Calculated properties

Q: What does DFT-r2SCAN give for Ba3Hf2O7 (space group I4/mmm, #139)?
A: The computed least direct gap's slope with the logarithm of the volume is -0.47 eV.